SrCaAu$_2$P$_2$ (strontium calcium gold phosphide) (P$\bar{3}$m1, #164) | DFT-LDA (remark: doubtful: it includes the strain energy of another functional's geometry) | formation energy per atom: -0.96 eV per atom
zinc-blende BeSe, biaxial ε$_∥$ = +0.5%, (001) plane | r2SCAN meta-GGA | energy relative to the unstrained structure: 0.389 meV atom⁻¹ | average of the two in-plane principal stresses (tension taken as positive): 0.720 GPa